Calculated properties

Task: estimate the DFT-r2SCAN result for Ru on the Hf site in monoclinic hafnium(IV) oxide (space group P21/c) (net spin 2 μB at charge 0 and 1 μB at charge -1) (remark: such values missed their lab check).
Answer: reorganisation energy λ for q = 0, starting at the q = -1 equilibrium geometry 0.77 eV, Huang–Rhys factor for lattice relaxation after the charge-state change -1 → 0, evaluated in charge state 0 14, 1D effective phonon energy ħΩ, charge 0, 0/-1 CCD 44 meV, reorganisation energy λ for q = -1, starting at the q = 0 equilibrium geometry 0.78 eV, Huang–Rhys factor for lattice relaxation after the charge-state change 0 → -1, evaluated in charge state -1 15 and 1D effective phonon energy ħΩ, charge -1, 0/-1 CCD 44 meV